Calculated properties

Task: estimate the PET-OMAD-S (machine-learned potential) result for HfZr2Pt4Sb4 in I-42m, No. 121.
Answer: C44 49.86 GPa, Poisson's ratio νH in the Hill approximation 0.328, longitudinal wave speed cL in a polycrystal 3.999 km/s, aggregate shear-wave velocity VS 2.023 km/s and θD from the mean sound velocity 238.4 K